{"compound": "lithium hexachloroniobate", "space_group": "R3̄, no. 148", "method": "PBEsol", "bulk modulus [GPa]": 14}
{"compound": "FeRhAg", "space_group": "P4/nmm", "method": "MACE-MPA-0 (machine-learned potential)", "remark": "not the ground state", "bulk modulus [GPa]": 129}
{"compound": "Y₂TiNiSi₂", "space_group": "P4̄m2, no. 115", "method": "PET-OMat-S (machine-learned potential)", "bulk modulus [GPa]": 97}
{"compound": "MgZnMo₂N₄", "space_group": "P3̄m1, no. 164", "method": "PBEsol", "bulk modulus [GPa]": 263}